{"formula": "(1 0 0)-oriented magnesium aluminium oxide spinel surface", "sg": "Fd-3m", "xc": "r²SCAN+rVV10", "ionization potential [eV]": 6.54}
{"formula": "Mn11ScGe11O36B", "sg": "P1", "xc": "r²SCANh", "remark": "the magnetic order is undecided", "maximum local moment m_max [Bohr magnetons]": 4.27, "saturation magnetic polarisation Js [T]": 0.08, "min(E_non-FM) − EFM [meV per magnetic atom]": -16}